Simulation summary

tetragonal Mg2Cu intermetallic (I4/mcm)
functional: r²SCAN
formation energy: -0.09 eV/atom
observed: Mg2Cu (orthorhombic, Fddd): formation enthalpy = -29.5 kJ/mol (298 K)

orthorhombic calcium iron oxide (Ca2FeO4) (Pbca)
functional: r²SCAN+U
formation energy: -2.54 eV/atom